Calculated properties

Crystal	Space group	Case	Method	Remark	Result
MgAl$_2$	Cmmm	-	PBE	-	density of states within about 0.2 eV of the Fermi level 0.393 states/eV per atom
TiZrPTe$_2$	R3m	sheet, 1 ML	PBE+D3(BJ)	-	density of states within about 0.2 eV of the Fermi level 0.481 states/eV per atom
BaZrGe$_2$	Pmn2$_1$	(100) facet, thickness t = 5.8 Å	PBE	-	density of states within about 0.2 eV of the Fermi level 0.505 states/eV per atom
WMoN	P2/m	-	r2SCAN	-	density of states within about 0.2 eV of the Fermi level 0.523 states/eV per atom
CoAl$_7$	P2/m	(110) facet, thickness t = 12.1 Å	LDA	doubtful	density of states within about 0.2 eV of the Fermi level 0.497 states/eV per atom
CoCu	P-3m1	-	PBEsol	-	density of states within about 0.2 eV of the Fermi level 0.580 states/eV per atom; mean Fermi velocity 4.497 10⁵ m/s; spin polarisation near the Fermi level -43.63 %; shear modulus (Hill average) 79.54 GPa; Young's modulus (Hill average) 209.9 GPa; elastic constant C11 322.8 GPa
ZrTi$_2$C	P6$_3$/mmc	(11$\bar{2}$0) facet, thickness t = 6.1 Å	PBEsol	-	density of states within about 0.2 eV of the Fermi level 1.186 states/eV per atom
Ti$_2$Sn	P6$_3$/mmc	(11$\bar{2}$0) facet, thickness t = 9.4 Å	PBE	-	density of states within about 0.2 eV of the Fermi level 0.947 states/eV per atom
Zr$_2$AlN$_3$	I4/mmm	(001) facet, thickness t = 13.3 Å	PBEsol	-	density of states within about 0.2 eV of the Fermi level 0.356 states/eV per atom
TiPdAlAs	Pmn21	(100) surface, 5.4 Å film	PBE	doubtful	density of states within about 0.2 eV of the Fermi level 0.380 states/eV per atom
PtNiSi$_2$	P4mm	(110) facet, thickness t = 4.6 Å	PBEsol	-	density of states within about 0.2 eV of the Fermi level 0.242 states/eV per atom
L12 TiPt$_3$	-	(111) facet, thickness t = 9.0 Å	PBEsol	-	density of states within about 0.2 eV of the Fermi level 0.495 states/eV per atom
NiZnSe2	R-3m	(11-20) surface, 5.4 Å film	PBE	-	density of states within about 0.2 eV of the Fermi level 0.722 states/eV per atom
HfWN$_2$	P$\bar{6}$m2	(11$\bar{2}$0) facet, thickness t = 4.4 Å	PBEsol	-	density of states within about 0.2 eV of the Fermi level 0.758 states/eV per atom
SrCd	-	(110) film, thickness ≈ 11 Å, Ba substituted for the outermost Sr	PBEsol	-	density of states within about 0.2 eV of the Fermi level 1.013 states/eV per atom
hcp Cd	-	(0001) facet, thickness t = 15.9 Å	SCAN	doubtful: the k-mesh, or the interpolation on it, may be too coarse	density of states within about 0.2 eV of the Fermi level 0.195 states/eV per atom
Heusler Ru$_2$TiSn	-	(110) facet, thickness t = 8.8 Å	WC	doubtful	density of states within about 0.2 eV of the Fermi level 0.583 states/eV per atom
PtSeTe	P3m1	-	r2SCAN+D3(BJ)-ATM	-	density of states within about 0.2 eV of the Fermi level 0.276 states/eV per atom
D022 VAl$_3$	-	-	PBEsol	doubtful	density of states within about 0.2 eV of the Fermi level 0.216 states/eV per atom
NbHfSe$_2$Te$_2$	P2/m	sheet, thickness of 2 layers	rev-vdW-DF2	-	density of states within about 0.2 eV of the Fermi level 0.563 states/eV per atom
AgAl$_6$	R$\bar{3}$	(11$\bar{2}$0) facet, thickness t = 3.8 Å	PBEsol	-	density of states within about 0.2 eV of the Fermi level 0.365 states/eV per atom
NbSSe	R3m	sheet, 1 layer	PBE	-	density of states within about 0.2 eV of the Fermi level 0.898 states/eV per atom
AuIn2	-	(110) film, about 9 Å thick, with Cd for the outermost Au	PBEsol	-	density of states within about 0.2 eV of the Fermi level 0.445 states/eV per atom
WCr$_2$P$_3$	P$\bar{6}$m2	(11$\bar{2}$0) facet, thickness t = 7.8 Å	PBEsol	doubtful	density of states within about 0.2 eV of the Fermi level 1.134 states/eV per atom